Simulation summary

The (011) surface of Li16Zn8Al16Se37S2 (P1) was studied in r2SCAN+rVV10 (remark: may be polar), where its E_surf equals 0.70 J/m2. Within r2SCAN, the TlHfF7 (001) surface (P2_1, No. 4) is found to have an E_surf of 0.23 J/m2. the Al2C (10-10) surface (P6_3/mmc, No. 194) was studied in r2SCAN, where its E_surf equals 1.27 J/m2. Within r2SCAN, the (101) surface of CsRh3O6 (C2/m) is found to have an E_surf of 0.88 J/m2.